Calculated properties

| Crystal | Symmetry | Case | Functional | Remark | Surface energy per unit area [J/m²] |
|---|---|---|---|---|---|
| BaMnIrAs2 | I-4m2 | (100)-oriented surface, 3.9 Å thick film | HSE06 hybrid DFT | not the ground state; doubtful: it includes the strain energy of another functional's geometry | 0.66 |
| La2AgSi3 | P-6m2 | (11-20)-oriented surface, 8.4 Å thick film | DFT-LDA | doubtful: it includes the strain energy of another functional's geometry | 1.24 |